Simulation summary

formula	space group	system	functional	result
orthorhombic PbGeS2	Pmc2_1	-1.5% uniaxial strain along [100]	rev-vdW-DF2	longest S bond length in the first coordination shell 2.491 Å; mean ε_trans 0.621 %
orthorhombic ordered W0.75Mo0.25S1.5Se0.5	Imm2	-1% biaxial strain in the (010) plane	PBE+D3(BJ)	longest S bond length in the first coordination shell 2.405 Å; relative change in the (010) interplanar spacing 0.351 %
monoclinic SiSI2	C2/m	+3% uniaxial strain along [010]	rVV10	longest S bond length in the first coordination shell 2.073 Å; mean ε_trans -1.344 %
orthorhombic ScCuSTe	Pmm2	-2% uniaxial strain along [001]	r2SCAN meta-GGA	longest S bond length in the first coordination shell 2.444 Å